First-principles data

Calculations on Sn2LaNaO6 (space group Fm-3m, #225) (external pressure of 5 GPa) with r2SCAN (remark: doubtful) yield a hole mass (harmonic mean over directions) of 1.177 m_e. With r2SCAN, we obtain for Ti3ZrO8 (space group Immm, #71) (-1% equibiaxial strain in (001)) a hole mass (harmonic mean over directions) of 2.212 m_e, an energy relative to the unstrained cell of 4.792 meV/atom and a mean in-plane stress, positive in tension of -6.654 GPa. Calculations on Sr2ScNbO6 (space group Amm2) with LDA (remark: doubtful) yield a hole mass (harmonic mean over directions) of 1.536 m_e. With PBE, we obtain for Ga6PAs5 (space group Cm, #8) (-1.5% equibiaxial strain in (001)) a hole mass (harmonic mean over directions) of 0.083 m_e, an energy relative to the unstrained cell of 5.375 meV/atom and a mean in-plane stress, positive in tension of -2.411 GPa. Calculations on Zn2Na2O3 (space group P43212, #96) (under biaxial strain of +2% in the (100) plane, other dimensions fixed) with PBEsol yield a hole mass (harmonic mean over directions) of 0.861 m_e, an energy relative to the unstrained cell of 4.958 meV/atom and a mean in-plane stress, positive in tension of 3.230 GPa. Calculations on BiLiCl4 (space group C2/m, #12) with PBE (remark: doubtful) yield a hole mass (harmonic mean over directions) of 1.586 m_e. With LDA, we obtain for Al3As2Sb (space group Imm2, #44) (remark: doubtful) a hole mass (harmonic mean over directions) of 0.223 m_e. With MS2, we obtain for Hf2ZrTiO8 (space group Cmm2) (-1% uniaxial strain along [100]) a hole mass (harmonic mean over directions) of 2.008 m_e. Calculations on TaLaSn2O6 (space group Pmm2, #25) with PBE yield a hole mass (harmonic mean over directions) of 0.681 m_e. Calculations on Sr4Cl5F3 (space group P-43m, #215) (fixed Ca4Cl5F3 cell) with r2SCAN (remark: doubtful) yield a hole mass (harmonic mean over directions) of 1.111 m_e. With GFN1-xTB (tight binding), we obtain for B2PN (space group P-4m2, #115) (-0.8% equibiaxial strain in (001)) a hole mass (harmonic mean over directions) of 0.396 m_e, an energy relative to the unstrained cell of 1.733 meV/atom and a mean in-plane stress, positive in tension of -3.976 GPa. Calculations on Na2PtO2 (space group Immm) (-1.2% biaxial strain in the (001) plane) with LDA yield a hole mass (harmonic mean over directions) of 2.288 m_e, an energy relative to the unstrained cell of 2.348 meV/atom and a mean in-plane stress, positive in tension of -2.450 GPa. Calculations on GeSiS2Se2 (space group C2, #5) (+1% [001] uniaxial strain) with PW91 (remark: doubtful) yield a hole mass (harmonic mean over directions) of 1.033 m_e. With r2SCAN, we obtain for calcium hafnate (space group Pm-3m, #221) (fixed CaTiO3 cell) (remark: doubtful) a hole mass (harmonic mean over directions) of 0.539 m_e. Calculations on AlBN2 (space group R3m, #160) (under biaxial strain of +2% in the (0001) plane, other dimensions fixed) with WC yield a hole mass (harmonic mean over directions) of 0.633 m_e. With r2SCAN, we obtain for KF (space group Fm-3m) (remark: doubtful) a hole mass (harmonic mean over directions) of 2.894 m_e. Calculations on Ga3AlN4 (space group P3m1, #156) with r2SCAN yield a hole mass (harmonic mean over directions) of 0.569 m_e. Calculations on a two-dimensional (2D) nanosheet of Al4TeSeS2 with BLYP yield a hole mass (harmonic mean over directions) of 0.287 m_e. With SCAN, we obtain for AlInScN3 (space group Cm, #8) (remark: doubtful) a hole mass (harmonic mean over directions) of 1.279 m_e. With PBEsol, we obtain for a two-dimensional (2D) nanosheet of Zr3HfSe6S2 a hole mass (harmonic mean over directions) of 0.167 m_e. Calculations on CaSrTe2 (space group P4/mmm, #123) with GLLB-SC yield a hole mass (harmonic mean over directions) of 0.409 m_e. With r2SCAN, we obtain for K2SeBr6 (space group Fm-3m) (remark: doubtful) a hole mass (harmonic mean over directions) of 1.074 m_e. Calculations on CSi2O6 (space group C2, #5) with PBEsol+D3(BJ) yield a hole mass (harmonic mean over directions) of 2.721 m_e. Calculations on a sheet of SnCdSe2 with PBEsol yield a hole mass (harmonic mean over directions) of 0.669 m_e.